Calculated properties

Formula  Space group  System  Functional  Remark  Result  observed
Al$_4$Ga$_4$P$_5$As$_3$  P3m1  -  GGA-PBEsol  doubtful  CBM effective mass 0.19 mₑ  -
Zn$_4$S$_3$Te  R3m  external pressure of 4 GPa  PBE0  -  calculated E$_g$ (direct) 1.953 eV  -
wurtzstannite SnZnCu$_2$S$_4$  -  external pressure of 4 GPa  HSE  -  unit cell dimension a 7.524 Å; length of lattice vector b 6.545 Å; c lattice constant 6.238 Å; D$_{calc}$ 4.751 g/cm^3; nearest-neighbor distance averaged over all atoms 2.295 Å; smallest first-neighbour distance of zinc 2.309 Å  SnZnCu2S4 (tetragonal) at ambient pressure: density = 4.55 g/cm³ (calculated from X-ray cell)
SnPtS4  P2/m  -  optB88-vdW  -  E$_f$ -0.7 eV per atom  -